YCuOSe (R-3m) by r2SCAN+rVV10 => density ρ 6.23 g/cm^3, cohesive energy of the solid 5.69 eV/atom
LaSBr (P2<sub>1</sub>/c) by r2SCAN+rVV10 => net magnetic moment μ 0.0 μB per atom